Relaxed structures from a DFT study of one Xe atom in amorphous GeSe2

They can include metastable forms, forms that only their symmetry keeps from distorting, and reference structures, such as a clean host or a free molecule. Many lattices were held, and may come from another functional. Learned potentials proposed many of the starting structures, and made any amorphous part.

A cell of the film with one added Xe (34 Ge, 68 Se and 1 Xe atoms), relaxed in r2SCAN+rVV10:
103
Lattice="14.85 -0.4396 0.6758 -0.4417 14.331 0.0771 0.707 0.0677 14.2996" pbc="T T T"
Se 12.468 0.195 0.738
Se 13.418 5.977 0.796
Se 2.911 4.015 0.916
Se 0.244 9.761 0.949
Se 6.662 3.213 0.992
Ge 4.397 2.1 1.433
Ge 12.992 8.229 1.369
Se 10.195 3.341 1.562
Se 8.533 9.595 2.095
Ge 12.229 4.444 2.229
Se 2.91 12.972 2.363
Se 14.193 3.167 2.523
Se 6.314 6.84 2.595
Ge 13.153 1.084 2.847
Ge 8.787 7.141 2.752
Ge 6.257 4.538 2.938
Se 3.143 8.489 2.95
Ge 5.165 11.947 2.955
Se 9.676 0.168 3.124
Ge 0.815 8.907 3.076
Se 11.719 8.649 3.31
Se 1.632 1.782 3.638
Se 6.166 -0.082 3.738
Se 14.899 -0.307 3.793
Se 4.036 4.172 3.796
Se 11.366 1.203 4.418
Se 7.893 3.647 4.407
Se 11.338 4.957 4.392
Se 14.794 6.377 4.461
Ge 12.53 6.945 4.733
Se 0.388 10.506 4.786
Ge 7.759 13.858 4.94
Xe 11.576 11.784 5.078
Se 3.269 7.889 5.218
Se 3.882 11.855 5.339
Se 8.302 7.515 5.476
Se 7.858 11.515 5.475
Ge 2.413 10.005 5.923
Ge 1.109 2.175 5.964
Ge 4.398 3.711 6.09
Ge 7.728 5.249 6.115
Se 9.004 0.794 6.722
Ge 5.872 11.415 6.713
Se 1.758 0.045 6.821
Se 5.197 1.659 6.773
Se 13.636 2.305 6.83
Se 2.158 4.095 6.882
Se 12.128 7.819 6.909
Se 5.635 5.45 7.2
Ge 9.88 7.209 7.28
Se 5.752 9.142 7.296
Se 9.505 4.887 7.65
Se 2.075 10.709 8.148
Se 0.331 7.214 8.218
Se 5.47 13.106 8.293
Se 12.587 13.138 8.288
Ge 7.899 -0.006 8.673
Ge 13.2 1.083 8.821
Ge 1.534 0.373 9.137
Ge 5.102 2.691 9.062
Ge 0.305 9.429 9.146
Se 9.283 8.545 9.163
Se 3.915 7.067 9.541
Ge 5.736 8.616 9.626
Se 11.173 1.904 9.71
Se 12.899 9.837 9.754
Se 7.226 1.794 10.007
Se 7.601 7.169 10.038
Se 3.742 0.482 10.092
Se 0.586 5.935 10.169
Se 8.727 12.873 10.174
Ge 13.176 12.13 10.318
Se 14.872 1.632 10.439
Se 0.55 12.753 10.422
Se 5.758 10.723 10.62
Ge 10.67 0.034 11.14
Ge 2.231 7.387 11.144
Se 12.037 6.945 11.328
Se 1.024 9.388 11.399
Se 2.384 3.533 11.649
Se 9.133 4.209 11.901
Se 5.892 4.56 11.876
Se 11.919 12.978 12.132
Ge 3.221 1.423 12.266
Se 9.414 9.755 12.406
Ge 11.134 5.149 12.613
Se 12.895 3.516 12.773
Ge 3.886 4.795 13.03
Ge 5.476 10.628 12.984
Se 3.312 11.594 12.963
Ge 11.165 8.31 13.07
Se 9.825 0.83 13.235
Se 5.351 0.936 13.34
Se 2.873 6.939 13.348
Ge 7.605 5.349 13.507
Se 1.869 0.228 13.783
Se 6.029 8.574 14.038
Se 12.754 9.764 14.064
Se 7.083 12.021 14.069
Ge 11.731 1.97 14.161
Ge 8.076 9.823 14.394
Ge 3.486 13.451 14.397
Se 10.576 6.533 14.533

A cell of the film with one added Xe (34 Ge, 68 Se and 1 Xe atoms), relaxed in r2SCAN+rVV10:
103
Lattice="14.85 -0.4396 0.6758 -0.4417 14.331 0.0771 0.707 0.0677 14.2996" pbc="T T T"
Se 2.809 3.941 0.848
Se 6.67 3.301 0.961
Se 13.397 6.106 0.987
Se 0.206 9.825 0.988
Ge 4.419 2.138 1.343
Se 10.278 3.341 1.546
Ge 12.913 8.382 1.462
Se 8.453 9.697 2.167
Ge 12.184 4.574 2.366
Se 3.462 13.24 2.415
Ge 13.061 1.127 2.577
Se 6.167 6.876 2.597
Ge 8.636 7.235 2.819
Ge 5.529 11.775 2.752
Ge 6.163 4.566 2.915
Se 14.048 3.243 2.957
Se 3.029 8.441 2.97
Ge 0.746 9.031 3.146
Se 10.787 0.839 3.268
Se 11.655 8.95 3.384
Se 1.463 1.515 3.492
Se 3.929 4.092 3.694
Se 6.652 13.857 3.701
Se 14.152 13.91 3.687
Se 10.555 12.892 4.108
Se 7.779 3.717 4.423
Se 11.119 5.217 4.409
Se 14.609 6.603 4.696
Se 0.519 10.794 4.725
Ge 12.336 7.197 4.803
Ge 8.425 13.204 5.115
Se 3.202 7.995 5.27
Se 4.225 11.812 5.251
Se 7.944 7.617 5.458
Ge 0.95 1.924 5.818
Ge 2.516 10.21 5.875
Ge 4.233 3.572 5.985
Ge 7.446 5.332 6.094
Se 8.174 11.054 6.068
Se 13.445 1.835 6.545
Se 5.181 1.57 6.637
Se 9.296 0.576 6.684
Se 1.952 3.897 6.69
Se 1.294 14.206 6.831
Se 11.758 8.132 6.905
Ge 5.977 11.261 6.86
Se 5.303 5.425 7.087
Ge 9.553 7.371 7.26
Se 5.409 9.074 7.521
Se 9.184 5.054 7.674
Se 2.158 10.999 8.082
Se 0.744 7.422 8.165
Se 12.513 12.912 8.269
Se 5.585 13.1 8.273
Ge 8.051 -0.056 8.606
Xe 12.63 4.806 8.601
Ge 13.117 0.878 8.691
Ge 5.121 2.59 8.935
Ge 1.523 0.318 9.059
Ge 0.537 9.594 9.126
Se 9.084 8.723 9.164
Se 11.177 1.746 9.742
Se 7.321 1.839 9.79
Se 4.015 6.92 9.831
Ge 5.676 8.609 9.837
Se 13.063 9.742 9.769
Se 3.721 0.414 10.059
Se 0.54 6.132 10.122
Se 14.818 1.581 10.23
Se 7.593 7.264 10.227
Ge 13.163 12.038 10.335
Se 8.648 12.826 10.294
Se 0.52 12.789 10.472
Se 5.595 10.77 10.706
Ge 10.683 -0.078 11.196
Ge 2.214 7.434 11.233
Se 11.877 7.134 11.322
Se 1.286 9.575 11.375
Se 2.362 3.505 11.536
Se 9.072 4.242 11.938
Se 5.85 4.507 11.9
Ge 3.245 1.429 12.225
Se 11.937 12.87 12.17
Se 9.375 9.882 12.482
Se 12.839 3.782 12.628
Ge 11.02 5.312 12.583
Ge 3.803 4.773 12.987
Ge 11.114 8.43 13.147
Ge 5.433 10.698 13.069
Se 5.437 1.015 13.205
Se 3.283 11.648 13.196
Se 9.936 0.865 13.271
Se 2.76 6.882 13.436
Ge 7.518 5.413 13.497
Se 2.027 0.303 13.921
Ge 11.856 2.123 13.998
Se 5.997 8.645 14.099
Se 12.752 9.863 14.078
Se 7.07 12.108 14.134
Ge 8.041 9.892 14.445
Se 13.696 0.716 14.538
Ge 3.692 13.572 14.465
Se 10.52 6.628 14.576

A cell of the film with one added Xe (34 Ge, 68 Se and 1 Xe atoms), relaxed in r2SCAN+rVV10:
103
Lattice="14.85 -0.4396 0.6758 -0.4417 14.331 0.0771 0.707 0.0677 14.2996" pbc="T T T"
Se 2.963 4.117 0.893
Se 13.408 6.162 0.946
Se 6.688 3.107 0.967
Se 0.132 9.908 0.975
Xe 9.66 12.522 1.246
Ge 4.355 2.101 1.315
Se 10.324 3.371 1.546
Ge 12.866 8.41 1.468
Se 8.436 9.341 2.122
Ge 12.264 4.587 2.321
Se 3.525 13.205 2.434
Ge 13.115 1.206 2.615
Se 6.169 6.678 2.624
Se 14.192 3.298 2.773
Ge 8.632 6.915 2.779
Ge 6.204 4.374 2.932
Se 3.066 8.533 2.858
Ge 5.616 11.803 2.87
Ge 0.778 9.093 3.092
Se 11.607 8.89 3.422
Se 1.512 1.586 3.529
Se 10.94 1.132 3.599
Se 14.616 -0.342 3.689
Se 6.75 13.936 3.725
Se 3.989 3.912 3.754
Se 7.867 3.566 4.42
Se 11.273 5.116 4.426
Se 14.703 6.636 4.636
Se 0.583 10.839 4.691
Ge 12.411 7.142 4.797
Se 10.798 13.333 4.758
Se 3.294 8.048 5.147
Se 4.273 11.887 5.306
Ge 8.454 13.381 5.266
Se 8.099 7.48 5.423
Ge 1.002 2.07 5.847
Ge 2.567 10.221 5.837
Ge 4.324 3.53 6.065
Ge 7.611 5.2 6.087
Se 8.232 11.184 6.126
Se 13.534 2.189 6.642
Se 9.033 0.793 6.838
Se 5.202 1.529 6.789
Se 2.072 3.976 6.771
Se 1.271 14.304 6.824
Ge 6.025 11.303 6.914
Se 11.906 7.934 6.972
Se 5.468 5.394 7.058
Ge 9.667 7.256 7.265
Se 5.516 9.063 7.42
Se 9.358 4.93 7.672
Se 0.416 7.337 8.054
Se 2.147 10.864 8.076
Se 12.498 13.09 8.184
Se 5.53 13.025 8.442
Ge 13.149 1.046 8.676
Ge 7.921 0 8.752
Ge 0.381 9.536 9.022
Ge 1.512 0.36 9.06
Ge 5.06 2.618 9.052
Se 9.081 8.611 9.135
Se 3.868 6.882 9.573
Se 11.21 1.929 9.684
Ge 5.633 8.482 9.731
Se 12.945 9.857 9.678
Se 7.206 1.835 10.02
Se 0.431 6.02 9.999
Se 3.701 0.43 10.081
Se 7.563 7.148 10.162
Ge 13.149 12.152 10.229
Se 14.831 1.622 10.283
Se 8.712 12.911 10.298
Se 0.508 12.78 10.391
Se 5.494 10.603 10.699
Ge 10.717 0.087 11.131
Ge 2.121 7.353 11.057
Se 11.944 7.102 11.245
Se 1.115 9.46 11.272
Se 2.317 3.463 11.682
Se 9.091 4.311 11.832
Se 5.855 4.604 11.841
Se 11.966 13.012 12.083
Ge 3.233 1.377 12.274
Se 9.344 9.814 12.444
Ge 11.072 5.302 12.526
Se 12.904 3.786 12.627
Ge 3.826 4.806 12.976
Ge 11.13 8.403 13.053
Ge 5.365 10.504 13.066
Se 5.432 0.938 13.203
Se 9.913 1.063 13.152
Se 3.254 11.554 13.218
Se 2.713 6.903 13.274
Ge 7.555 5.313 13.518
Se 2.04 0.235 13.975
Ge 11.877 2.158 13.996
Se 5.966 8.419 14.023
Se 12.739 9.844 14.029
Se 7.015 11.879 14.128
Ge 8.002 9.667 14.409
Se 10.556 6.611 14.495
Ge 3.711 13.482 14.482
Se 13.65 0.688 14.599

A cell of the film with one added Xe (34 Ge, 68 Se and 1 Xe atoms), relaxed in r2SCAN+rVV10:
103
Lattice="14.85 -0.4396 0.6758 -0.4417 14.331 0.0771 0.707 0.0677 14.2996" pbc="T T T"
Se 12.439 0.165 0.621
Se 2.842 4.546 0.891
Se 13.247 6.018 0.858
Se 6.537 3.406 0.961
Ge 4.161 2.495 1.233
Se 0.167 9.595 1.171
Se 10.088 3.247 1.563
Ge 12.863 8.236 1.566
Se 4.772 14.088 1.987
Se 8.639 9.568 2.117
Ge 12.079 4.441 2.217
Se 14.047 3.183 2.44
Ge 5.95 11.92 2.438
Ge 12.946 1.141 2.736
Se 6.274 6.958 2.696
Ge 8.764 7.118 2.849
Xe 1.792 12.306 2.777
Ge 6.15 4.654 2.947
Se 3.031 8.31 3.077
Se 7.555 13.759 3.069
Ge 0.713 8.674 3.3
Se 1.414 1.767 3.618
Se 11.692 8.671 3.592
Se 3.916 4.234 3.749
Se 14.546 -0.225 3.861
Se 11.084 1.226 4.202
Se 7.73 3.624 4.384
Se 11.145 4.908 4.371
Se 14.65 6.133 4.554
Ge 12.425 6.812 4.878
Se 10.975 13.293 4.923
Ge 8.587 13.235 5.13
Se 0.331 10.1 5.184
Se 4.179 11.64 5.179
Se 3.363 7.822 5.341
Se 8.177 7.464 5.529
Ge 0.957 2.175 5.955
Ge 4.245 3.663 6.029
Ge 2.577 10 6.007
Ge 7.588 5.187 6.126
Se 8.127 11.132 6.081
Se 8.728 0.744 6.572
Se 5.058 1.599 6.647
Se 1.627 0.049 6.811
Se 13.5 2.309 6.81
Se 2.033 4.093 6.841
Ge 5.89 11.308 6.828
Se 12.027 7.584 7.084
Se 5.483 5.381 7.177
Ge 9.732 7.102 7.353
Se 5.617 9.067 7.469
Se 9.308 4.789 7.706
Se 0.417 7.471 8.025
Se 2.122 10.944 8.135
Se 5.383 13.055 8.324
Se 12.443 13.149 8.257
Ge 7.833 -0.053 8.605
Ge 13.086 1.097 8.793
Ge 5.039 2.663 8.932
Ge 0.324 9.642 9.04
Ge 1.433 0.414 9.125
Se 9.2 8.473 9.224
Se 3.829 7.066 9.555
Se 11.083 1.92 9.725
Se 12.867 9.885 9.69
Se 7.239 1.88 9.779
Ge 5.669 8.572 9.791
Se 0.488 6.095 9.94
Se 3.622 0.536 10.12
Se 7.535 7.132 10.209
Se 8.638 12.866 10.158
Ge 13.068 12.172 10.293
Se 14.76 1.659 10.415
Se 0.436 12.819 10.44
Se 5.523 10.71 10.748
Ge 2.076 7.523 11.029
Ge 10.57 0.041 11.12
Se 0.987 9.568 11.306
Se 12.066 6.907 11.383
Se 2.241 3.718 11.627
Se 5.778 4.774 11.808
Se 9.021 4.248 11.909
Se 11.796 12.968 12.12
Ge 3.194 1.657 12.229
Se 9.483 9.666 12.385
Ge 11.044 5.138 12.623
Se 12.803 3.525 12.794
Ge 3.751 5.059 12.936
Se 5.449 1.503 13.023
Ge 11.217 8.257 13.124
Ge 5.562 10.701 13.12
Se 9.715 0.857 13.198
Se 2.709 7.167 13.237
Se 3.529 11.878 13.388
Ge 7.51 5.506 13.464
Se 2.201 0.48 14.034
Ge 11.655 1.919 14.124
Se 6.069 8.625 14.15
Se 7.399 11.984 14.06
Se 12.714 9.75 14.2
Ge 8.218 9.719 14.389
Ge 4.047 13.965 14.4
Se 10.472 6.511 14.547

A cell of the film with one added Xe (34 Ge, 68 Se and 1 Xe atoms), relaxed in r2SCAN+rVV10:
103
Lattice="14.4029 -0.4137 -0.1666 -0.4284 14.7986 0.2895 -0.1702 0.2859 14.8278" pbc="T T T"
Ge 5.571 6.932 0.33
Se 8.933 5.464 0.503
Se 5.469 4.543 0.57
Se 9.085 12.735 0.807
Se 0.708 12.721 0.931
Se 9.652 1.921 1.004
Se 5.683 11.45 1.082
Ge 6.91 13.446 1.333
Se 12.708 5.059 1.544
Ge 3.436 8.252 2.045
Se 13.52 8.917 2.202
Se 0.679 1.445 2.596
Se 5.702 7.795 2.569
Se 1.85 6.67 2.786
Ge 5.088 4.365 2.914
Se 7.433 -0.069 3.043
Ge 12.496 6.917 2.992
Se 2.566 10.21 2.984
Se 11.639 -0.238 3.083
Ge 4.463 11.597 3.101
Se 4.543 2.028 3.17
Se 3.416 13.696 3.24
Se 7.164 4.737 4.011
Ge 2.304 2.072 4.135
Se 10.378 7.271 4.054
Ge 3.303 5.499 4.185
Ge 13.834 -0.148 4.283
Se -0.217 12.702 4.331
Se 5.974 11.047 4.845
Ge 10.425 0.016 5.05
Se 13.752 6.394 4.958
Ge 1.899 13.331 5.087
Se 11.323 3.496 5.234
Ge 6.702 13.268 5.195
Se 9.323 2.169 5.286
Se 1.857 4.055 5.332
Ge 6.339 1.778 5.372
Se 4.37 6.835 5.812
Ge 11.866 7.46 5.926
Se 2.293 0.607 5.992
Se 12.124 9.82 6.023
Se 8.879 12.824 6
Ge 6.114 5.204 6.109
Se 1.635 9.981 6.71
Se 5.294 14.418 6.701
Se 12.176 0.319 6.8
Se 2.826 11.986 6.854
Se 5.331 3.195 7.085
Se 7.916 6.291 7.203
Ge 11.725 4.158 7.508
Ge 13.943 10.159 7.543
Se 13.957 3.457 7.861
Se 11.415 6.478 8.024
Se 1.692 6.783 8.206
Se 5.096 8.971 8.228
Se -0.176 12.887 8.237
Se 10.438 11.406 8.629
Ge 12.036 13.099 8.595
Ge 10.798 0.942 8.759
Se 8.628 0.052 8.888
Ge 6.744 7.373 8.95
Se 6.668 11.476 9.08
Se 10.301 3.215 9.153
Ge 3.632 7.529 9.414
Se 13.354 9.129 9.597
Ge 8.655 12.594 9.746
Se 2.429 0.217 9.95
Ge 0.565 7.836 10.038
Se 5.245 5.902 10.07
Se 2.433 4.034 10.213
Se 8.573 8.283 10.164
Ge 0.084 4.331 10.311
Se 11.867 14.539 10.469
Se 6.007 0.089 10.867
Ge 7.343 10.17 10.971
Se 13.648 5.882 11.13
Se 2.502 8.627 11.17
Ge 1.841 2.042 11.37
Se 13.976 2.184 11.68
Se 8.698 11.832 12
Ge 3.407 14.545 12.097
Se 9.537 0.543 12.324
Se -0.407 13.46 12.324
Se 5.638 9.425 12.435
Se 7.207 3.466 12.511
Ge 7.225 1.074 12.641
Se 3.345 12.281 12.838
Se 11.046 4.293 12.948
Se 3.087 1.429 13.302
Se 7.044 7.747 13.515
Se 11.407 8.013 13.524
Se 0.475 9.835 13.59
Ge 1.106 12.154 13.61
Ge 9.006 3.73 14.051
Ge 12.987 13.073 14.322
Se 3.352 8.256 14.518
Se 11.404 11.323 14.452
Ge 10.189 0.309 14.588
Se 12.568 0.406 14.633
Xe 1.406 4.563 14.574
Ge 11.064 5.967 14.634
Se 6.112 0.711 14.691
Ge 12.864 9.473 14.722

A cell of the film with one added Xe (34 Ge, 68 Se and 1 Xe atoms), relaxed in r2SCAN+rVV10:
103
Lattice="14.4029 -0.4137 -0.1666 -0.4284 14.7986 0.2895 -0.1702 0.2859 14.8278" pbc="T T T"
Ge 5.599 6.921 0.374
Se 8.962 5.443 0.559
Se 5.463 4.537 0.651
Se 9.038 12.75 0.756
Se 0.767 12.853 0.833
Se 9.665 1.936 0.965
Se 5.606 11.497 0.958
Ge 6.866 13.463 1.273
Se 12.808 4.964 1.413
Ge 3.43 8.23 2.017
Se 13.674 8.77 2.208
Se 0.715 1.44 2.551
Se 5.694 7.823 2.598
Se 1.911 6.568 2.723
Ge 12.621 6.768 2.935
Se 2.521 10.203 2.893
Se 11.638 -0.228 3.031
Se 7.409 -0.066 2.991
Ge 5.134 4.355 3.002
Ge 4.394 11.627 2.983
Se 4.568 2.015 3.183
Se 3.343 13.716 3.158
Se 10.493 7.201 3.913
Ge 2.316 2.06 4.118
Ge 13.833 -0.138 4.234
Se 7.163 4.743 4.182
Ge 3.323 5.478 4.231
Se -0.242 12.7 4.294
Se 5.928 11.051 4.685
Ge 10.428 0.038 5
Se 13.794 6.263 4.955
Ge 1.879 13.319 5.043
Ge 6.693 13.244 5.117
Se 9.336 2.189 5.249
Se 11.348 3.494 5.201
Se 1.822 4.034 5.309
Ge 6.3 1.71 5.402
Ge 11.925 7.441 5.834
Se 4.356 6.779 5.923
Se 12.242 9.805 5.888
Se 8.876 12.847 5.946
Se 2.277 0.585 5.965
Xe 8.48 9.187 6.223
Ge 6.014 5.064 6.266
Se 12.185 0.36 6.743
Se 1.68 9.964 6.718
Se 5.262 14.324 6.654
Se 2.869 11.978 6.784
Se 5.133 3.028 7.079
Ge 11.703 4.177 7.484
Ge 13.975 10.179 7.495
Se 7.812 5.834 7.596
Se 11.361 6.503 7.931
Se 13.925 3.499 7.956
Se -0.115 12.91 8.199
Se 1.704 6.815 8.284
Se 5.198 8.862 8.285
Se 10.537 11.476 8.558
Ge 12.114 13.186 8.57
Ge 10.796 0.967 8.708
Se 8.653 0.008 8.878
Se 10.22 3.225 9.072
Ge 6.723 7.226 9.172
Se 6.743 11.434 9.157
Ge 3.618 7.591 9.517
Se 13.279 9.15 9.517
Ge 8.739 12.565 9.747
Se 2.314 0.315 9.978
Se 12.382 -0.121 10.129
Ge 0.547 7.939 10.054
Se 2.38 4.102 10.26
Se 8.609 8.174 10.271
Ge 0.039 4.429 10.405
Se 5.122 5.966 10.397
Se 5.961 0.127 10.835
Ge 7.458 10.129 11.031
Se 2.46 8.874 11.119
Se 13.671 6.011 11.22
Ge 1.783 2.125 11.439
Se 13.961 2.339 11.861
Se 8.924 11.756 11.975
Se 13.831 12.894 12.099
Ge 3.351 14.613 12.066
Se 9.504 0.573 12.277
Se 7.173 3.506 12.502
Se 5.747 9.481 12.532
Ge 7.196 1.112 12.602
Se 3.286 12.324 12.721
Se 10.978 4.36 12.865
Se 3.065 1.464 13.326
Ge 1.069 12.166 13.547
Se 7.112 7.764 13.612
Se 11.346 8.072 13.617
Se 0.495 9.831 13.619
Ge 8.987 3.75 14.031
Ge 12.964 13.063 14.319
Ge 10.154 0.317 14.537
Se 3.394 8.223 14.491
Se 12.534 0.398 14.591
Ge 11.073 5.96 14.618
Se 6.108 0.769 14.666
Se 11.436 11.314 14.732
Ge 12.905 9.45 14.781

A cell of the film with one added Xe (34 Ge, 68 Se and 1 Xe atoms), relaxed in r2SCAN+rVV10:
103
Lattice="14.4029 -0.4137 -0.1666 -0.4284 14.7986 0.2895 -0.1702 0.2859 14.8278" pbc="T T T"
Ge 13.068 9.21 0.149
Ge 5.637 6.881 0.372
Se 11.603 11.081 0.404
Se 5.342 4.504 0.602
Se 8.933 12.862 0.561
Se 8.957 5.534 0.788
Se 0.696 13.076 0.804
Se 9.536 2 1.002
Se 5.56 11.532 0.963
Ge 6.787 13.539 1.236
Se 12.741 4.953 1.502
Ge 3.475 8.193 2.025
Se 13.726 8.681 2.355
Se 0.693 1.337 2.601
Se 5.734 7.748 2.607
Se 1.912 6.535 2.662
Ge 5.059 4.295 2.942
Se 7.453 -0.068 2.989
Se 2.582 10.137 2.979
Ge 12.585 6.726 3.059
Ge 4.461 11.553 3.051
Se 4.525 1.956 3.159
Se 3.409 13.645 3.217
Se 11.264 14.443 3.28
Se 7.143 4.644 4.018
Ge 2.308 1.993 4.144
Se 10.483 7.229 4.08
Ge 13.844 -0.298 4.239
Ge 3.283 5.432 4.198
Se -0.132 12.568 4.37
Se 6.078 10.99 4.691
Ge 10.513 -0.074 4.975
Se 13.758 6.082 5.034
Ge 6.762 13.215 5.112
Ge 1.974 13.267 5.116
Se 11.304 3.483 5.224
Ge 6.331 1.7 5.343
Se 9.38 2.062 5.253
Se 1.801 3.983 5.301
Se 4.343 6.751 5.846
Se 12.46 9.715 5.864
Se 8.936 12.741 5.913
Se 2.298 0.549 6.008
Ge 11.985 7.382 5.957
Ge 6.064 5.08 6.108
Se 12.297 0.357 6.66
Se 5.365 14.316 6.671
Se 1.873 9.923 6.815
Se 3.05 11.953 6.816
Se 5.251 3.072 7.053
Se 7.91 6.054 7.209
Ge 11.655 4.123 7.525
Ge -0.251 10.591 7.684
Se 13.9 3.523 8.013
Se 11.364 6.451 8.03
Se 0.13 12.909 8.229
Se 1.707 6.805 8.284
Se 5.28 8.808 8.294
Se 10.874 11.45 8.292
Ge 12.356 13.234 8.495
Ge 10.812 0.853 8.643
Ge 6.791 7.075 9.016
Se 10.16 3.098 9.059
Se 7.195 11.069 9.062
Se 8.361 14.466 9.272
Ge 3.682 7.5 9.469
Se 13.397 9.194 9.534
Ge 9.14 12.256 9.702
Se 12.49 -0.104 10.062
Se 1.94 0.446 10.15
Se 5.157 5.733 10.104
Ge 0.62 7.949 10.089
Se 8.734 7.694 10.235
Se 2.252 4.196 10.516
Ge -0.089 4.531 10.46
Se 5.426 1.054 10.844
Ge 7.822 9.75 10.957
Se 13.61 6.14 11.247
Se 2.593 8.732 11.169
Ge 1.488 2.249 11.639
Se 9.611 11.122 11.775
Se 13.653 2.494 11.904
Se 9.273 0.868 12.221
Se 13.451 12.608 12.169
Ge 3.073 14.833 12.172
Se 5.968 9.225 12.35
Xe 6.429 12.778 12.4
Ge 6.966 1.469 12.634
Se 7.059 3.843 12.661
Se 3.073 12.481 12.681
Se 10.86 4.514 12.947
Se 2.657 1.503 13.552
Ge 0.898 12.236 13.586
Se 7.234 7.6 13.662
Se 11.349 8.158 13.75
Se 0.522 9.88 13.852
Ge 8.9 3.915 14.158
Ge 9.998 0.466 14.438
Ge 12.803 13.099 14.414
Se 12.385 0.487 14.471
Se 3.489 8.292 14.493
Se 5.923 0.839 14.673
Ge 11.034 6.053 14.739

A cell of the film with one added Xe (34 Ge, 68 Se and 1 Xe atoms), relaxed in r2SCAN+rVV10:
103
Lattice="14.4029 -0.4137 -0.1666 -0.4284 14.7986 0.2895 -0.1702 0.2859 14.8278" pbc="T T T"
Ge 5.452 6.873 0.204
Se 8.876 5.485 0.443
Se 5.315 4.489 0.486
Se 9.082 12.763 0.777
Se 0.673 12.713 0.943
Se 9.651 1.958 0.987
Se 5.63 11.459 1.059
Ge 6.898 13.434 1.324
Se 12.697 5.117 1.468
Xe 8.974 9.219 1.563
Ge 3.33 8.189 1.929
Se 13.359 9.016 2.16
Se 5.6 7.748 2.439
Se 0.693 1.455 2.59
Se 1.809 6.504 2.594
Ge 5.05 4.346 2.849
Se 7.435 -0.086 3.034
Ge 12.505 6.94 2.974
Se 2.523 10.136 2.959
Se 11.626 -0.258 3.101
Ge 4.423 11.545 3.091
Se 4.547 2.005 3.17
Se 3.386 13.648 3.24
Se 7.149 4.752 3.898
Ge 2.309 2.065 4.141
Ge 3.262 5.478 4.119
Se 10.424 7.117 4.159
Ge 13.827 -0.11 4.295
Se -0.248 12.729 4.354
Se 5.969 11.032 4.824
Se 13.88 6.515 4.887
Ge 10.406 0.018 5.062
Ge 1.877 13.331 5.1
Ge 6.689 13.259 5.186
Ge 6.364 1.792 5.334
Se 9.344 2.201 5.263
Se 11.408 3.44 5.26
Se 1.871 4.047 5.343
Se 4.34 6.866 5.699
Ge 11.959 7.437 5.946
Se 2.302 0.607 6.001
Ge 6.115 5.254 5.995
Se 12.048 9.815 6.043
Se 8.861 12.826 6.025
Se 1.55 10.002 6.664
Se 5.293 14.441 6.68
Se 12.14 0.345 6.827
Se 2.795 11.968 6.855
Se 5.375 3.254 7.024
Se 7.908 6.377 7.075
Ge 11.766 4.135 7.534
Ge 13.881 10.204 7.529
Se 13.969 3.382 7.979
Se 11.521 6.456 8.046
Se 5.066 9.024 8.102
Se 1.646 6.784 8.174
Se -0.196 12.92 8.26
Se 10.445 11.468 8.718
Ge 12.035 13.169 8.654
Ge 10.78 0.988 8.792
Ge 6.72 7.434 8.829
Se 8.612 0.093 8.903
Se 6.644 11.512 9.024
Se 10.249 3.257 9.127
Ge 3.606 7.589 9.309
Se 13.303 9.146 9.576
Ge 8.606 12.631 9.761
Se 5.226 5.956 9.941
Se 2.424 0.293 9.98
Ge 0.552 7.888 9.998
Se 8.538 8.322 10.079
Se 12.338 -0.136 10.21
Se 2.465 4.084 10.248
Ge 0.117 4.382 10.399
Se 6.01 0.073 10.866
Ge 7.282 10.182 10.913
Se 2.502 8.75 11.043
Se 13.709 5.954 11.186
Ge 1.885 2.11 11.439
Se 14.067 2.305 11.874
Se 8.571 11.851 12.012
Ge 3.411 14.574 12.107
Se 9.543 0.551 12.311
Se 5.558 9.391 12.331
Se -0.357 13.567 12.332
Se 7.196 3.457 12.481
Ge 7.229 1.07 12.632
Se 3.335 12.307 12.838
Se 11.012 4.345 12.905
Se 3.154 1.464 13.337
Se 6.911 7.649 13.36
Se 11.396 8.035 13.424
Se 0.433 9.875 13.545
Ge 1.096 12.185 13.609
Ge 8.99 3.746 14.021
Se 11.387 11.39 14.292
Ge 12.988 13.121 14.303
Se 3.239 8.221 14.397
Ge 10.181 0.342 14.58
Ge 11.013 6.024 14.586
Se 12.558 0.43 14.676
Se 6.127 0.719 14.692
Ge 12.801 9.521 14.652
